{"compound": "Hf2TiRuN4", "space_group": "Pmmm", "method": "SCAN", "near-Fermi-level density of states (DOS, window half-width ≈ 0.2 eV) [states/eV per atom]": 0.462}
{"compound": "GaTaCGe", "space_group": "P3m1", "system": "at a pressure of 1.5 GPa", "method": "DFT-r2SCAN", "near-Fermi-level density of states (DOS, window half-width ≈ 0.2 eV) [states/eV per atom]": 0.344}
{"compound": "V2CO2", "system": "sheet", "method": "DFT-PBEsol", "near-Fermi-level density of states (DOS, window half-width ≈ 0.2 eV) [states/eV per atom]": 0.768, "spin polarization near the Fermi level [%]": 42.46, "largest on-site spin moment [Bohr magnetons]": 0.337}
{"compound": "dhcp aluminum", "space_group": "P6_3/mmc", "method": "DFT-r2SCAN", "near-Fermi-level density of states (DOS, window half-width ≈ 0.2 eV) [states/eV per atom]": 0.365, "average vF [10⁵ m/s]": 13.54}
{"compound": "TiSnSe4", "system": "sheet, +0.75% in-plane biaxial strain", "method": "DFT-PBEsol", "near-Fermi-level density of states (DOS, window half-width ≈ 0.2 eV) [states/eV per atom]": 0.207, "total energy per atom referenced to zero strain [meV atom⁻¹]": 0.953, "average in-plane stress σ2D (+ tensile, − compressive) [N/m]": 0.553}
{"compound": "VMoSiN", "space_group": "R3m", "system": "at a pressure of 1.5 GPa", "method": "DFT-PBE", "near-Fermi-level density of states (DOS, window half-width ≈ 0.2 eV) [states/eV per atom]": 0.713, "average vF [10⁵ m/s]": 3.094}
{"compound": "ZrCu", "space_group": "P-6m2", "method": "DFT-PBEsol", "near-Fermi-level density of states (DOS, window half-width ≈ 0.2 eV) [states/eV per atom]": 0.937, "average vF [10⁵ m/s]": 3.520}
{"compound": "NbWCO", "space_group": "Pmma", "method": "DFT-r2SCAN", "near-Fermi-level density of states (DOS, window half-width ≈ 0.2 eV) [states/eV per atom]": 0.484}